DFT results

| Compound | System | Method | Remark | C_Q(¹⁷O) [MHz] | Quadrupole asymmetry parameter η |
|---|---|---|---|---|---|
| low-density non-crystalline InGaZnO4 (mass density 4.75 g/cm³) | O atom (bonded to 2 In and 1 Ga at 1.84 to 2.21 Å), pristine, quenched model 6 | r2SCAN meta-GGA | such values missed their lab check; a learned potential made the glass | 6.22 | 0.34 |